Simulation summary

Crystal, Space group, System, Theory, Remark, Computed electronic band gap [eV], experiment
Y₃AlO₆, Cm, +0.75% [100]/[010] shear strain, DFT (PBEsol), -, 3.2, -
cubic BaTiO3, Pm-3m, -, GW (G0W0@PBEsol), -, 3.1, "band gap = 3.41 eV (thermal gap from high-temperature equilibrium conductivity (above 600 C), conductivity minimum vs PO2)"
InGaAs₂, Cm, -, r2SCAN meta-GGA, -, 0.0, "Ga0.5In0.5As (alloy, F-43m): band gap = 0.75 eV"
Ni3Au3Sn2, R-3m, +3% biaxial strain in the (10-10) plane, DFT (PBEsol), -, 0.0, -
Zr₃Sc, Pm3̄m, +3.38% [110]/[001] shear strain, r2SCAN meta-GGA, -, 0.0, -
Ga2AlP3, P3m1, -, DFT (PBEsol), -, 1.3, -
Ni2Ge, P63/mmc, at 20 GPa, r2SCAN meta-GGA, -, 0.0, -
Pt₂NCl, P4̄m2, (001) in-plane biaxial strain of +1.6%, DFT (PBE), -, 0.0, -
MnZnS2, Cm, +1.5% biaxial strain in the (010) plane, RPBE, -, 1.2, -
Mn2FeCo, Pmm2, "+2% uniaxial strain along [001], other dimensions held", DFT (PBE), doubtful, 0.0, -
rock-salt InN, Fm3̄m, fixed ScN cell, HSE06 hybrid DFT, -, 2.0, "unstrained InN (P63mc): band gap = 0.7 eV (300 K, direct)"
WMoO₄, Cm, under an applied pressure of 3 GPa, DFT-LDA, -, 0.8, -
ZrAsBr, -, "2D form, both in-plane lattice constants changed by +2%", HSE06 hybrid DFT, -, 2.6, -
SnSiO₄, F4̄3m, fixed TiSiO₄ cell, HSE06 hybrid DFT, -, 5.6, -
RuCoNi₂Al₄, R3̄m, (0001) in-plane biaxial strain of -1.6%, revPBE, -, 0.0, -
Ba3HfZr2O9, Cmmm, +1.2% shear strain between [100] and [001], DFT (PBE), -, 3.2, -
ZrTiS₂Se₂, -, 2D form, DFT (PBEsol), -, 0.0, -
TiW, Cmmm, (001) in-plane biaxial strain of -2%, DFT (PBEsol), -, 0.0, -
Y₂O₂Se, P3̄m1, -, DFT (PBE), -, 2.1, -
InGaAl₂N₄, I4̄, -, PBE0@PBE, -, 4.1, -
LiAgTa₂O₆, R32, (0001) in-plane biaxial strain of +1.5%, r2SCAN meta-GGA, -, 2.3, -
WMo2ReS8, Pmm2, "+3% uniaxial strain along [100], other dimensions held", r2SCAN+D3(BJ), -, 0.0, -
MgCu2-type HfMo₂, -, uniaxially strained by +0.5% along [110], DFT (PBEsol), -, 0.0, "unstrained HfMo2 (hP24 (Ni2Mn type), P63/mmc): band gap = 0 eV (a metal, no gap)"
Na₃Ag₂, P4/mmm, +4.5% [100]/[001] shear strain, r2SCAN+D3(BJ), -, 0.0, -